First-principles data

With r²SCAN, we obtain for cubic HfMnRhIr [F-43m, No. 216] an average volume per atom of 15.8 A^3/atom.
With r²SCAN, we obtain for orthorhombic Y4PtCu3 [Pmm2, No. 25] an optical reflectivity R at 450 nm of 43 %, an optical reflectivity R at 550 nm of 53 %, an optical reflectivity R at 633 nm of 62 % and an optical reflectivity R at 650 nm of 63 %.